Simulation summary

According to SevenNet-l3i5 (machine-learned potential), Cd2Be3MgSe6 [P1, triclinic] has a shear modulus (Hill average) of 22.08 GPa, a Young's modulus (Hill average) of 58.32 GPa, a highest zone-centre vibration of the computed cell of 509.6 cm⁻¹, an energy of mixing from Be2CdSe3 and Mg2CdSe3 in the Cc structure of 17.31 meV/atom, a Poisson's ratio (Hill average) of 0.321 and a longitudinal speed of sound in a polycrystal of 4.269 km/s.
At the PET-OMat-S+D3(BJ) (machine-learned potential) level, ordered ZnSe0.6Te0.4 [R3m, rhombohedral] shows a shear modulus (Hill average) of 24.33 GPa, a Young's modulus (Hill average) of 63.64 GPa, an elastic constant C11 of 94.18 GPa, an elastic constant C12 of 38.69 GPa, an elastic constant C13 of 32.22 GPa and an elastic constant C33 of 102.3 GPa.
At the PET-OMat-S (machine-learned potential) level, Ti2TaNi2Al5 [P4/mbm] shows a shear modulus (Hill average) of 70.29 GPa, a Young's modulus (Hill average) of 179.5 GPa, an elastic constant C11 of 209.9 GPa, an elastic constant C12 of 90.45 GPa, an elastic constant C13 of 99.43 GPa and an elastic constant C33 of 209.5 GPa.
At the SevenNet-0 (machine-learned potential) level, InKTe2 [I-42d, tetragonal] (remark: doubtful: the cell is unstable against strain in DFT) shows a shear modulus (Hill average) of 6.07 GPa, a Young's modulus (Hill average) of 16.18 GPa, an elastic constant C11 of 30.03 GPa, an elastic constant C12 of 15.82 GPa, an elastic constant C13 of 11.99 GPa and an elastic constant C33 of 16.13 GPa.
At the MACE-MPA-0 (machine-learned potential) level, Sn4Se3S2 [Cm, monoclinic] shows a shear modulus (Hill average) of 15.64 GPa, a Young's modulus (Hill average) of 41.59 GPa, a highest zone-centre vibration of the computed cell of 184.3 cm⁻¹, an energy of mixing from Sn4S5 and Sn4Se5 in the I4/m structure of 1.937 meV/atom, a Poisson's ratio (Hill average) of 0.330 and a longitudinal speed of sound in a polycrystal of 3.398 km/s.
At the PET-OMat-S (machine-learned potential) level, Nb12TaSb3 [Pmmm, orthorhombic] shows a shear modulus (Hill average) of 57.90 GPa, a Young's modulus (Hill average) of 154.8 GPa and a Poisson's ratio (Hill average) of 0.337.
At the EAM (force field) level, Ag14NiCo [Cmmm, orthorhombic] shows a shear modulus (Hill average) of 36.02 GPa, a Young's modulus (Hill average) of 97.59 GPa, a highest zone-centre vibration of the computed cell of 195.1 cm⁻¹, an energy of mixing from NiAg7 and CoAg7 in the I4/mmm structure of 0.088 meV/atom, a Poisson's ratio (Hill average) of 0.355 and a longitudinal speed of sound in a polycrystal of 3.944 km/s.
According to PET-OMat-S (machine-learned potential), CoZr2Ge [Pmc2_1, orthorhombic] has a shear modulus (Hill average) of 61.52 GPa, a Young's modulus (Hill average) of 159.8 GPa, a Poisson's ratio (Hill average) of 0.298, a longitudinal speed of sound in a polycrystal of 5.413 km/s, a transverse speed of sound in a polycrystal of 2.902 km/s and an elastic Debye temperature of 369.2 K.